Computed values

Li2PbSi (space group P6_3/mmc, no. 194), at 2 GPa
functional: LAK
remark: doubtful
density of states within about 0.2 eV of the Fermi energy: 0.347 states/eV per atom

VMo2Si6 (space group Fmmm, no. 69)
functional: WC
density of states within about 0.2 eV of the Fermi energy: 0.353 states/eV per atom

NiCo2Al3 (space group P-3m1, no. 164)
functional: DFT-PBE
density of states within about 0.2 eV of the Fermi energy: 0.454 states/eV per atom
spin polarization near the Fermi level: 18.50 %
maximum local spin moment: 0.525 μ_B
ħω_p (directional average): 5.051 eV
intraband plasma frequency ωp (E ∥ ab): 5.037 eV
Drude plasma frequency for light polarized along c: 5.080 eV

CeO (space group Fm-3m), -1.5% biaxial strain in the (111) plane, other dimensions held
functional: DFT-PBE
remark: doubtful
density of states within about 0.2 eV of the Fermi energy: 2.470 states/eV per atom

MoSiC2 (space group P3m1, no. 156), biaxially strained by +0.8% in the (10-10) plane
functional: DFT (LDA)
density of states within about 0.2 eV of the Fermi energy: 0.415 states/eV per atom
strain energy per atom: 1.658 meV/atom
⟨σ∥⟩ (tension positive): 3.444 GPa

InGaTe3 (space group C2/m)
functional: DFT (LDA)
density of states within about 0.2 eV of the Fermi energy: 0.213 states/eV per atom

V2GeO (space group Cmmm, no. 65)
functional: DFT-PBEsol
density of states within about 0.2 eV of the Fermi energy: 0.725 states/eV per atom
average band velocity magnitude at EF: 2.998 10⁵ m/s

NbO (space group Pm-3m), +1% biaxial strain in the (001) plane
functional: DFT (LDA)
density of states within about 0.2 eV of the Fermi energy: 0.389 states/eV per atom

tetragonal TiRh, biaxially strained by -1% in the (110) plane
functional: revTPSS
density of states within about 0.2 eV of the Fermi energy: 1.190 states/eV per atom
average band velocity magnitude at EF: 3.661 10⁵ m/s
strain energy per atom: 2.641 meV/atom
⟨σ∥⟩ (tension positive): -2.630 GPa

InBP2 (space group P-4m2, no. 115), biaxially strained by +1.5% in the (001) plane
functional: DFT-PBEsol
density of states within about 0.2 eV of the Fermi energy: 0.088 states/eV per atom
strain energy per atom: 3.815 meV/atom
⟨σ∥⟩ (tension positive): 2.443 GPa

Cu2Mn2PAs (space group P4mm, no. 99)
functional: DFT (r2SCAN)
density of states within about 0.2 eV of the Fermi energy: 0.207 states/eV per atom
maximum local spin moment: 3.464 μ_B

GeNb3C3Sn (space group Pmm2, no. 25)
functional: rSCAN
density of states within about 0.2 eV of the Fermi energy: 0.375 states/eV per atom

Hf3ZrN2 (space group Amm2, no. 38), at 20 GPa
functional: TPSS
density of states within about 0.2 eV of the Fermi energy: 0.415 states/eV per atom

Ni3Si (space group Pm-3m), +1% biaxial strain in the (001) plane
functional: AM05
remark: doubtful
density of states within about 0.2 eV of the Fermi energy: 0.462 states/eV per atom

MnFe2Co (space group Cmmm, no. 65), biaxially strained by +4.5% in the (100) plane
functional: rVV10
density of states within about 0.2 eV of the Fermi energy: 1.262 states/eV per atom
average band velocity magnitude at EF: 2.589 10⁵ m/s
spin polarization near the Fermi level: 10.37 %
maximum local spin moment: 2.263 μ_B

θ-tantalum(III) nitride, +1.5% biaxial (0001) strain at constant perpendicular cell length
functional: DFT-PBE
density of states within about 0.2 eV of the Fermi energy: 0.036 states/eV per atom